Ta2Mo2C3 [C2/m], (001) surface, 15.6 Å film
functional: r2SCAN meta-GGA
average nearest-neighbour interatomic distance: 2.098 Å
height difference between the highest and lowest nuclei in the film: 13.82 Å
closest atom–atom distance: 1.971 Å